Computed values

Formula	System	Method	Remark	Initial-state O 1s core-level shift (CLS) from the mean O binding energy in the defect-free film [eV]	O 1s BE shift (initial state only, same atom, defective minus pristine) [eV]
low-density non-crystalline InGaZnO4 (mass density 4.75 g/cm³)	O atom (bonded to 1 In, 1 Ga and 2 Zn; 2.62 Å from the defect) at an O vacancy holding one H (charge -1; as H on metal; the missing O was bonded to 1 In, 1 Ga and 2 Zn; nearest metals Zn at 1.7 Å, Ga at 2.0 Å, Zn at 2.3 Å, In at 2.5 Å and Zn at 3.2 Å)	r2SCAN	not checked against measurements; a learned potential made the glass; it may ionize in a larger cell; metals trap two of the electrons, and in HSE06 such forms are almost never as stable as charge +1; without the cell's charged background, about 0.2 eV higher per unit of positive charge; with the core hole its sign may differ	0.05	-0.01
a-InGaZnO (In:Ga:Zn = 2:1:3)	O atom (bonded to 1 In, 1 Ga and 2 Zn; 3.46 Å from the defect) at an O vacancy holding one H (charge +1; as H on metal; the missing O was bonded to 1 In, 1 Ga and 2 Zn; nearest metals Ga at 1.8 Å, Zn at 2.0 Å, Zn at 2.4 Å, In at 2.6 Å and Zn at 3.5 Å)	r2SCAN	not checked against measurements; a learned potential made the glass; without the cell's charged background, about 0.2 eV higher per unit of positive charge; with the core hole its sign may differ	0.39	0.19
amorphous In-Ga-Zn oxide (In:Ga:Zn = 2:2:1)	O atom (bonded to 3 In; 3.28 Å from the defect) at interstitial H (charge +1; as a hydroxyl; nearest metals Zn at 2.5 Å, Zn at 2.6 Å, Ga at 2.7 Å, In at 2.7 Å and In at 2.9 Å)	r2SCAN	not checked against measurements; a learned potential made the glass; without the cell's charged background, about 0.2 eV higher per unit of positive charge; with the core hole its sign may differ	-0.11	0.04
amorphous In-Ga-Zn oxide (In:Ga:Zn = 3:1:2)	O atom (bonded to 2 In and 2 Zn; 3.27 Å from the defect) at an O vacancy (charge +2; the missing O was bonded to 1 In and 2 Zn; nearest metals Zn at 2.2 Å, In at 2.6 Å, Zn at 2.9 Å, Zn at 3.2 Å and In at 3.2 Å)	r2SCAN	not checked against measurements; a learned potential made the glass; without the cell's charged background, about 0.2 eV higher per unit of positive charge; with the core hole its sign may differ	-0.07	0.15
Ga-Zn-O in the amorphous phase (Ga:Zn at. ratio 1:2)	O atom (bonded to 1 Ga and 2 Zn; 2.65 Å from the defect) at interstitial H (charge -1; as H on metal; nearest metals Zn at 1.7 Å, Zn at 1.7 Å, Zn at 2.6 Å, Ga at 2.6 Å and Zn at 3.4 Å)	r2SCAN	not checked against measurements; a learned potential made the glass; usually not the lowest form at this charge; without the cell's charged background, about 0.2 eV higher per unit of positive charge; with the core hole its sign may differ	-0.57	-0.05
a-InGaZnO (In:Ga:Zn = 3:1:1)	O atom (bonded to 3 In and 1 Ga; 2.98 Å from the defect) at an O vacancy holding two H (charge 0; as two H on metals; the missing O was bonded to 2 In and 2 Zn; nearest metals Zn at 1.9 Å, In at 2.2 Å, Zn at 2.5 Å, In at 2.5 Å and Zn at 3.0 Å)	r2SCAN	not checked against measurements; a learned potential made the glass; with the core hole its sign may differ	0.18	0.04
a-InGaZnO (In:Ga:Zn = 1:3:6)	O atom (bonded to 1 In and 3 Zn; 2.68 Å from the defect) at an O vacancy holding two H (charge 0; as two H on metals; the missing O was bonded to 1 In, 1 Ga and 2 Zn; nearest metals Ga at 1.8 Å, Zn at 1.8 Å, Zn at 2.5 Å, In at 2.9 Å and Zn at 3.5 Å)	r2SCAN	not checked against measurements; a learned potential made the glass; includes a lasting rearrangement of the glass; with the core hole its sign may differ	-0.12	-0.59
a-InGaZnO (In:Ga:Zn = 1:3:2)	O atom (bonded to 4 Zn; 2.38 Å from the defect) at an O vacancy holding two H (charge 0; as two H on metals; the missing O was bonded to 1 In, 1 Ga and 2 Zn; nearest metals Zn at 1.7 Å, Ga at 1.9 Å, Zn at 2.3 Å, In at 2.4 Å and Zn at 3.5 Å)	r2SCAN	not checked against measurements; a learned potential made the glass; with the core hole its sign may differ	-0.26	0.40